First-principles data

PET-OMat-S (machine-learned potential) predicts that RuK2Cl3Br3 (R3m, no. 160) (+3% (0001) biaxial strain, out-of-plane dimension fixed) has an energy relative to the unstrained structure of 3.839 meV atom⁻¹ and an average in-plane stress (σxx + σyy)/2 (tensile > 0) of 0.603 GPa.